Simulation summary

We ran harmonic transition-state theory on optB88-vdW//rev-vdW-DF2 on the formation of Hacac* and Ru(acac)* from Ru(acac)2* and H* on Ru(10$\bar{1}$5) (Hacac: acetylacetone (enol), acac: acetylacetonate) (remark: the same calculation in rev-vdW-DF2 missed its lab check on barriers; close to its periodic image, so may depend on the cell's size) and found that its log₁₀(k$_{1}$/s⁻¹), forward step, per site with θ = 1 for each adsorbed reactant, T = 200 °C is -0.1, its log₁₀(k$_{1}$/s⁻¹), forward step, per site with θ = 1 for each adsorbed reactant, T = 300 °C is 2.4, its log₁₀(k$_{1}$/s⁻¹), forward step, per site with θ = 1 for each adsorbed reactant, T = 400 °C is 4.2 and its log10 of the reverse rate coefficient in s⁻¹ per surface site at 300 °C, for unit coverages of the reacting species is 4.3.
We ran harmonic transition-state theory on RPBE//rev-vdW-DF2 on CH$_{2}$CN* → CHCN* + H* on Mo(110) and found that its log10(k$_{1}$/s⁻¹), forward step, T = 200 °C is 6.3, its log10(k$_{1}$/s⁻¹), forward step, T = 300 °C is 7.5, its log10(k$_{1}$/s⁻¹), forward step, T = 400 °C is 8.3 and its log10 of the reverse rate coefficient in s⁻¹ per surface site at 300 °C, for unit coverages of the reacting species is 4.8.
When the elementary step cyclo[CH(SiH)CHCHCHCH]_ads → Cp_ads + SiH_ads at the silicon-terminated CoSi$_{2}$(111) surface is calculated with harmonic transition-state theory on r2SCAN+rVV10//rev-vdW-DF2 (remark: the same calculation in rev-vdW-DF2 missed its lab check on barriers; the barrier may be too low, as DFT didn't follow the whole path), the log10(k$_{1}$/s⁻¹), forward step, T = 200 °C is 3.4, the log10(k$_{1}$/s⁻¹), forward step, T = 300 °C is 4.9, the log10(k$_{1}$/s⁻¹), forward step, T = 400 °C is 5.9 and the log10 of the reverse rate coefficient in s⁻¹ per surface site at 300 °C, for unit coverages of the reacting species is 2.3.
We ran harmonic transition-state theory on optB88-vdW//rev-vdW-DF2 on cyclo[CCCH$_{2}$CH$_{2}$CCHCH$_{2}$CH$_{2}$]_ads → cyclo[CCCH$_{2}$CH$_{2}$CHCCH$_{2}$CH]_ads + H_ads at the iridium (211) surface (remark: the same calculation in rev-vdW-DF2 missed its lab check on barriers) and found that its log10(k$_{1}$/s⁻¹), forward step, T = 200 °C is 5.4, its log10(k$_{1}$/s⁻¹), forward step, T = 300 °C is 6.8, its log10(k$_{1}$/s⁻¹), forward step, T = 400 °C is 7.7 and its log10 of the reverse rate coefficient in s⁻¹ per surface site at 300 °C, for unit coverages of the reacting species is 4.0.
We ran harmonic transition-state theory on optB88-vdW//rev-vdW-DF2 on *SiF$_{3}$CH$_{3}$ → *SiF$_{2}$CH$_{3}$ + *F on NiSi$_{2}$(111) (Si-terminated) (remark: the same calculation in rev-vdW-DF2 missed its lab check on barriers) and found that its log10(k$_{1}$/s⁻¹), forward step, T = 200 °C is -0.2, its log10(k$_{1}$/s⁻¹), forward step, T = 300 °C is 2.0, its log10(k$_{1}$/s⁻¹), forward step, T = 400 °C is 3.5, its log10 of the reverse rate coefficient in s⁻¹ per surface site at 300 °C, for unit coverages of the reacting species is -1.3 and its log10 of the reactive uptake coefficient per gas-surface collision at T = 300 °C is -10.7.
We ran harmonic transition-state theory on r2SCAN+rVV10//rev-vdW-DF2 on *CH$_{2}$CCH → *CHCCH + *H on TaSi$_{2}$(10$\bar{1}$2) (Si-terminated) (remark: the same calculation in rev-vdW-DF2 missed its lab check on barriers; the surface itself rearranges) and found that its log10(k$_{1}$/s⁻¹), forward step, T = 200 °C is 5.0, its log10(k$_{1}$/s⁻¹), forward step, T = 300 °C is 6.4, its log10(k$_{1}$/s⁻¹), forward step, T = 400 °C is 7.4 and its log10 of the reverse rate coefficient in s⁻¹ per surface site at 300 °C, for unit coverages of the reacting species is 4.4.
We ran harmonic transition-state theory on RPBE//rev-vdW-DF2 on the step BH$_{3}$* + Cl* → BH$_{2}$* + HCl* on Rh(111) with a preadsorbed Cl coverage of 4.0 nm⁻² (A = 1.01 nm²) (remark: only an estimate, as no saddle converged) and found that its log₁₀(k$_{1}$/s⁻¹), forward step, per site with θ = 1 for each adsorbed reactant, T = 200 °C is 5.2, its log₁₀(k$_{1}$/s⁻¹), forward step, per site with θ = 1 for each adsorbed reactant, T = 300 °C is 6.7 and its log₁₀(k$_{1}$/s⁻¹), forward step, per site with θ = 1 for each adsorbed reactant, T = 400 °C is 7.8.
When the reaction Al(CH2CHCH2)(N(CH3)2)* → Al(N(CH3)2)* + CH2CHCH2* on Al/Ir-terminated IrAl(110) is calculated with harmonic transition-state theory on RPBE//rev-vdW-DF2, the log10(k$_{1}$/s⁻¹), forward step, T = 200 °C is 11.3, the log10(k$_{1}$/s⁻¹), forward step, T = 300 °C is 11.8, the log10(k$_{1}$/s⁻¹), forward step, T = 400 °C is 12.2 and the log10 of the reverse rate coefficient in s⁻¹ per surface site at 300 °C, for unit coverages of the reacting species is 4.2.
When the reaction SiI* → I* + Si* on Mo/Si-terminated tetragonal MoSi2(110) is calculated with harmonic transition-state theory on optB88-vdW//rev-vdW-DF2 (remark: the same calculation in rev-vdW-DF2 missed its lab check on barriers; no saddle, as the path falls straight to the products), the log10(k$_{1}$/s⁻¹), forward step, T = 200 °C is 11.8, the log10(k$_{1}$/s⁻¹), forward step, T = 300 °C is 11.9, the log10(k$_{1}$/s⁻¹), forward step, T = 400 °C is 11.9 and the log10 of the reverse rate coefficient in s⁻¹ per surface site at 300 °C, for unit coverages of the reacting species is 8.4.
We ran harmonic transition-state theory on r2SCAN+rVV10//rev-vdW-DF2 on the reaction Ni(iPr-dad)2* + O* → Ni(CH3CH(CH3)NCHCHNC(CH3)CH3)(iPr-dad)* + OH* on Ni(111) (iPr-dad: 1,4-diisopropyl-1,4-diazabutadiene) (remark: the same calculation in rev-vdW-DF2 missed its lab check on barriers; its magnetic state may differ from rev-vdW-DF2's; a lower minimum lies just before the saddle) and found that its log₁₀(k$_{1}$/s⁻¹), forward step, per site with θ = 1 for each adsorbed reactant, T = 200 °C is 11.1, its log₁₀(k$_{1}$/s⁻¹), forward step, per site with θ = 1 for each adsorbed reactant, T = 300 °C is 11.1 and its log₁₀(k$_{1}$/s⁻¹), forward step, per site with θ = 1 for each adsorbed reactant, T = 400 °C is 11.1.
We ran harmonic transition-state theory on r2SCAN+rVV10//rev-vdW-DF2 on SiClN(CH$_{3}$)$_{2}$* → N(CH$_{3}$)$_{2}$* + SiCl* on Si-terminated PtSi(011) (lattice parameters b < a < c) (remark: the same calculation in rev-vdW-DF2 missed its lab check on barriers) and found that its log10(k$_{1}$/s⁻¹), forward step, T = 200 °C is 5.9, its log10(k$_{1}$/s⁻¹), forward step, T = 300 °C is 7.2, its log10(k$_{1}$/s⁻¹), forward step, T = 400 °C is 8.1 and its log10 of the reverse rate coefficient in s⁻¹ per surface site at 300 °C, for unit coverages of the reacting species is 6.2.
We ran harmonic transition-state theory on rev-vdW-DF2 on the reaction Ti(CH3CH(CH3)O)4* → Ti(CH3CH(CH3)O)3* + CH3CH(CH3)O* on Si-terminated C49-TiSi2(021) (axes a < c < b) (remark: this method missed its lab check on barriers) and found that its log10(k$_{1}$/s⁻¹), forward step, T = 200 °C is 9.8, its log10(k$_{1}$/s⁻¹), forward step, T = 300 °C is 10.4, its log10(k$_{1}$/s⁻¹), forward step, T = 400 °C is 10.8, its log10 of the reverse rate coefficient in s⁻¹ per surface site at 300 °C, for unit coverages of the reacting species is 3.0 and its log10 of the reactive uptake coefficient per gas-surface collision at T = 300 °C is 0.0.
When the reaction Ni(CH2CHCH2)(Cp)* + H* → Ni(CH2CHCH2)* + CpH* on Al/Ni-terminated NiAl(110) is calculated with harmonic transition-state theory on RPBE//rev-vdW-DF2 (remark: the path may rise further; only an estimate, as no saddle converged), the log₁₀(k$_{1}$/s⁻¹), forward step, per site with θ = 1 for each adsorbed reactant, T = 200 °C is -10.4, the log₁₀(k$_{1}$/s⁻¹), forward step, per site with θ = 1 for each adsorbed reactant, T = 300 °C is -6.5, the log₁₀(k$_{1}$/s⁻¹), forward step, per site with θ = 1 for each adsorbed reactant, T = 400 °C is -3.7 and the log10 of the reverse rate coefficient in s⁻¹ per surface site at 300 °C, for unit coverages of the reacting species is -3.9.
When SiClI$_{3}$* → SiI$_{3}$* + Cl* on Si-terminated TiSi(210) (b < c < a) is calculated with harmonic transition-state theory on optB88-vdW//rev-vdW-DF2 (remark: the same calculation in rev-vdW-DF2 missed its lab check on barriers; an adsorbate has partly split; an earlier saddle may be higher; it probably has a faster way to split; no saddle was found on the path), the log10(k$_{1}$/s⁻¹), forward step, T = 200 °C is 12.4, the log10(k$_{1}$/s⁻¹), forward step, T = 300 °C is 12.6, the log10(k$_{1}$/s⁻¹), forward step, T = 400 °C is 12.8 and the log10 of the reverse rate coefficient in s⁻¹ per surface site at 300 °C, for unit coverages of the reacting species is 6.5.
When the reaction CH3CH(CH3)NCHCH* → CH3CH(CH3)N* + C2H2* on Ni/Si-terminated NiSi(111) is calculated with harmonic transition-state theory on rev-vdW-DF2 (remark: this method missed its lab check on barriers; the surface itself rearranges), the log10(k$_{1}$/s⁻¹), forward step, T = 200 °C is -0.8, the log10(k$_{1}$/s⁻¹), forward step, T = 300 °C is 1.5, the log10(k$_{1}$/s⁻¹), forward step, T = 400 °C is 3.2 and the log10 of the reverse rate coefficient in s⁻¹ per surface site at 300 °C, for unit coverages of the reacting species is 0.0.
When the reaction SiCH2CHCH2* → CH2CHCH2* + Si* on Si-terminated IrSi(011) (axes b < a < c) is calculated with harmonic transition-state theory on rev-vdW-DF2 (remark: this method missed its lab check on barriers; only an estimate, as no saddle converged), the log10(k$_{1}$/s⁻¹), forward step, T = 200 °C is 9.6, the log10(k$_{1}$/s⁻¹), forward step, T = 300 °C is 10.5, the log10(k$_{1}$/s⁻¹), forward step, T = 400 °C is 11.1 and the log10 of the reverse rate coefficient in s⁻¹ per surface site at 300 °C, for unit coverages of the reacting species is 9.9.